DFT results

Formula	Space group	Functional	Electronic density of states near the Fermi level (within about 0.4 eV) [states/eV per atom]
Ni5SiSe2	I4/mmm	LDA	0.557